First-principles data

At the HSE06 on r²SCAN geometries level, an O atom (bonded to 1 In and 3 Zn; 3.51 Å from the defect) (the lower in coupling of 2 such) at an O vacancy (charge +2; the missing O was bonded to 2 In and 2 Zn; nearest metals Zn at 1.8 Å, Zn at 2.4 Å, In at 2.6 Å, Zn at 2.6 Å and In at 2.7 Å) in amorphous indium zinc oxide with an atomic In:Zn ratio of 1:3 (remark: such values missed their lab check; a learned potential made the glass) shows a ¹⁷O C_Q of -2.54 MHz.
According to LAK on r²SCAN geometries, an O atom (neighbours Ga at 1.86 Å (which has 4 O), Zn at 1.92 Å (3 O), Zn at 2.13 Å (4 O), In at 2.29 Å (6 O); 2.5 Å from the defect) at an O vacancy (charge +2; the missing O was bonded to 1 Ga and 3 Zn; nearest metals Zn at 2.2 Å, Ga at 2.5 Å, Zn at 2.6 Å, Zn at 2.7 Å and Zn at 3.4 Å) in amorphous In-Ga-Zn oxide (In:Ga:Zn = 1:3:6) (remark: such values missed their lab check; a learned potential made the glass) has a ¹⁷O C_Q of 2.73 MHz and a quadrupolar asymmetry of 0.53.